{"formula": "Ba3GeI2", "sg": "Fddd", "xc": "r²SCAN+rVV10", "Ba–Ge nearest-neighbor distance [Å]": 3.25, "Ba–I nearest-neighbor distance [Å]": 3.54}
{"formula": "YAu2Ga", "sg": "R-3m", "xc": "r2SCAN", "Au–Ga nearest-neighbor distance [Å]": 2.77, "Y–Au nearest-neighbor distance [Å]": 2.99}
{"formula": "Sr5Si3F", "sg": "I4/mcm", "xc": "r2SCAN", "nearest-neighbour spacing d(Si–Si) [Å]": 2.40, "Sr–F nearest-neighbor distance [Å]": 2.48, "Sr–Si nearest-neighbor distance [Å]": 3.27}
{"formula": "WNi2Ir", "sg": "Pmmn", "xc": "r2SCAN", "nearest-neighbour spacing d(Ni–Ni) [Å]": 2.54, "Ni–Ir nearest-neighbor distance [Å]": 2.56, "W–Ni nearest-neighbor distance [Å]": 2.58}
{"formula": "Fe8Sn2B3", "sg": "Pmmn", "xc": "r2SCAN", "nearest-neighbour spacing d(B–B) [Å]": 1.78, "Fe–B nearest-neighbor distance [Å]": 2.10, "Fe–Sn nearest-neighbor distance [Å]": 2.70}
{"formula": "Nb2MnFe5B2", "sg": "P4/mbm", "xc": "r2SCAN", "Fe–B nearest-neighbor distance [Å]": 2.10, "Nb–B nearest-neighbor distance [Å]": 2.45, "Mn–Fe nearest-neighbor distance [Å]": 2.47}
{"formula": "L12 Fe3Al", "sg": "Pm-3m", "xc": "r2SCAN", "Fe–Al nearest-neighbor distance [Å]": 2.58, "nearest-neighbour spacing d(Fe–Fe) [Å]": 2.58}
{"formula": "Na2AgTcF8", "sg": "Cmmm", "xc": "r2SCAN", "Tc–F nearest-neighbor distance [Å]": 1.93, "Ag–F nearest-neighbor distance [Å]": 2.01, "Na–F nearest-neighbor distance [Å]": 2.23}
{"formula": "Na2PdSnF8", "sg": "P-1", "xc": "r2SCAN", "Sn–F nearest-neighbor distance [Å]": 1.94, "Pd–F nearest-neighbor distance [Å]": 1.95, "Na–F nearest-neighbor distance [Å]": 2.25}
{"formula": "CaCrF5", "sg": "Immm", "xc": "r²SCAN+U", "Cr–F nearest-neighbor distance [Å]": 1.88, "Ca–F nearest-neighbor distance [Å]": 2.19}
{"formula": "Ni2GeTe", "sg": "Pmmn", "xc": "r2SCAN", "Ni–Ge nearest-neighbor distance [Å]": 2.41, "Ni–Te nearest-neighbor distance [Å]": 2.57}
{"formula": "V6Mo5Ir", "sg": "Immm", "xc": "r2SCAN", "V–Mo nearest-neighbor distance [Å]": 2.62, "V–Ir nearest-neighbor distance [Å]": 2.65}